Simulation summary

Crystal  System  Functional  Remark  Result
Mg-substituted BAs (F-43m, 1.56% Mg occupancy on the B site, 5.7×10²⁰ cm⁻³)  neutral dopants in a periodic supercell, undoped r2SCAN lattice parameters, without SOC  LAK on r²SCAN geometries  not checked against measurements  retained spectral weight (unfolded band, Fermi surface) 59 %; fraction of the band's weight on magnesium at the Fermi surface 2.7 %; host band weight on the substitution site before doping (at the Fermi surface) 0.7 %
Ge (Fd-3m) with Cd on 1.56% of the Ge sites (6.8×10²⁰ cm⁻³)  periodic array of neutral dopants, at the undoped r2SCAN lattice, no spin-orbit coupling, conduction band edge taken at L  r2SCAN meta-GGA  not checked against measurements; the band is ill-defined at some k-points  retained spectral weight (unfolded band, Fermi surface) 59 %; fraction of the band's weight on cadmium at the Fermi surface 9.0 %; host band weight on the substitution site before doping (at the Fermi surface) 1.6 %
BAs (F-43m) with Cd on 3.12% of the B sites (1.1×10²¹ cm⁻³)  periodic array of neutral dopants, at the undoped r2SCAN lattice, no spin-orbit coupling  TASK on r²SCAN geometries  not checked against measurements  retained spectral weight (unfolded band, Fermi surface) 57 %; fraction of the band's weight on cadmium at the Fermi surface 10 %; host band weight on the substitution site before doping (at the Fermi surface) 1.3 %
As-doped ZnSe (F-43m, 6.25% of Se sites substituted, 1.4×10²¹ cm⁻³)  neutral dopants in a periodic supercell, undoped r2SCAN lattice parameters, without SOC  LAK on r²SCAN geometries  not checked against measurements  retained spectral weight (unfolded band, Fermi surface) 58 %; fraction of the band's weight on arsenic at the Fermi surface 20 %; host band weight on the substitution site before doping (at the Fermi surface) 4.8 %
Mo:MgZnO2 (Pmc2₁) at [Mo] = 6.6×10²⁰ cm⁻³, i.e. 3.12% of the Mg sites  ordered alloy, periodic array of neutral dopants, at the undoped r2SCAN lattice, site symmetry 1, no spin-orbit coupling  TASK on r²SCAN geometries  not checked against measurements; another form is close in energy, and other methods may prefer it; dopant states pin the Fermi level, so the carrier count is an estimate  spectral weight kept by the unfolded band (conduction band, at the level that 0.5 electrons per dopant would reach) 81 %; share of the band on Mo (conduction band, at the level that 0.5 electrons per dopant would reach) 12 %; share of the band on the replaced atom before doping (conduction band, at the level that 0.5 electrons per dopant would reach) 0.3 %